We ran r2SCAN+rVV10 on orthorhombic bilayer calcium ruthenate (Ca3Ru2O7) in #36 and found that its bulk modulus is 169 GPa. When tetragonal SrY11Zn2S10 in #129 is calculated with r2SCAN, the density is 4.73 g/cm³, the energy above competing phases is 24 meV/atom, the cohesive energy is 5.27 eV/atom and the states at Fermi level is 0.34 per eV per atom. We ran r2SCAN on RbTaSb2 in C2/c and found that its density is 5.84 g/cm³, its energy above competing phases is 336 meV/atom, its cohesive energy is 3.50 eV/atom and its states at Fermi level is 0.43 per eV per atom. We ran HSE06 on tetragonal CuBe2InSe4 in #82 and found that its computed band gap is 2.11 eV. We ran r2SCAN on orthorhombic BaYCuSe3 in #63 and found that its energy of formation is -1.85 eV per atom. We ran r2SCAN on tetragonal Ta2WAu in #129 and found that its density is 17.97 g/cm³, its energy above competing phases is 37 meV/atom, its cohesive energy is 6.94 eV/atom and its states at Fermi level is 0.40 per eV per atom. When Rb2Te3 in Cmc21 is calculated with r2SCAN+rVV10, the net moment is 0.00 μB per atom. When the (170) surface of MnIrB in Cmcm is calculated with r2SCAN, the surface energy is 2.37 J/m². We ran HSE06 on monoclinic KNa2BiO4 in #13 and found that its computed band gap is 2.82 eV. When tetragonal stannous oxide (SnO) in #130 is calculated with r2SCAN+rVV10, the net moment is 0.00 μB per atom. We ran r2SCAN on trigonal Hf6Ti3C2N6 in #162 and found that its density is 10.97 g/cm³, its energy above competing phases is 86 meV/atom, its cohesive energy is 7.26 eV/atom and its states at Fermi level is 0.35 per eV per atom. When a neutral N vacancy in Hf8C3N4 in C2/m is calculated with r2SCAN, the change of the net moment by a vacancy is 0.00 μB.